DFT results

RPBE//r2SCAN+rVV10 run on hydroxylated hexagonal La₂O₃(0001) with a surface OH concentration of 10.0 × 10¹⁴ cm⁻², reaction O-H* + O-ZrCl3* → (O)2ZrCl2* + HCl (later ligand exchange; following O-H* + ZrCl4 → O-ZrCl3* + HCl; the grafted Zr is bonded to one O and two OH of the surface), 1.20 nm² surface cell (remark: not checked against measurements; may be largely strain; other bonds change too) finished: reaction energy including product desorption = 1.61 eV, ΔEr to the adsorbed product state, prior to desorption = 1.25 eV, energy of desorption of the gaseous product = 0.36 eV
HSE06 on r2SCAN geometries run on amorphous In-Ga-Zn-O (In:Ga:Zn = 1:1:2), Ga atom (bonded to 4 O; 3.04 Å from the defect) at an O vacancy (charge +2; the missing O was bonded to 1 Ga and 2 Zn; nearest metals Zn at 2.4 Å, Zn at 2.5 Å, Ga at 3.0 Å, Zn at 3.1 Å and Ga at 3.3 Å) (remark: such values missed their lab check; a learned potential made the glass; the sign means little, as η is near 1) finished: ⁷¹Ga quadrupolar coupling constant C_Q = 18.6 MHz